formula  space group  theory  magnetic moment [μB/atom]
Co2Fe2Mo  #2  DFT (PBEsol)  1.40